DFT results

Formula, System, Functional, Remark, Result
an O vacancy near the interface of amorphous SiO2 on amorphous InGaZnO4 (model 2), "2.3 Å into the amorphous InGaZnO4 from interface 1, at a site bonded to 1 Ga + 1 In + 1 Zn", hybrid DFT (HSE06), one site in one model; one charge is only metastable; the defect moves or rebonds away from this site; not converged with the cell's size; an unsure charge correction; a lower structure may be missing; this method missed its lab check, "ε(+2/+1) − E_VBM, a-InGaZnO₄ 4.73 eV; EC − Et (+2/+1, a-InGaZnO₄) -2.10 eV; ε(+2/+1) − E_VBM, a-SiO₂ 6.19 eV; EC − Et (+2/+1, a-SiO₂) 1.29 eV"
interstitial O near the interface of amorphous Al2O3 on amorphous InGaZnO4, "2.3 Å into the amorphous Al2O3 from interface 1, bonded to 1 Al + 1 In + 1 O at charge +1, bonded to 2 Al + 1 In at charge -2", HISS, one site in one model; includes a wider rearrangement of the stack; not converged with the cell's size; the same calculation in HSE06 missed its lab check, "ε(+1/0) − E_VBM, a-InGaZnO₄ 1.52 eV; ε(0/-2) − E_VBM, a-InGaZnO₄ 2.03 eV"
"near-interfacial V_O defect with one H atom added, a-HfO₂ on a-InGaZnO₄", "z = 1.1 Å into amorphous HfO₂, with z = 0 at interface 1", DFT (r2SCAN), one site in one model; one charge is only metastable; the passivant doesn't stay bonded at the defect; a nearby site is lower; a lower state of another sort isn't counted; includes a wider rearrangement of the stack; the same calculation in HSE06 missed its lab check, "ε(+3/+1) − E_VBM, a-InGaZnO₄ 2.59 eV"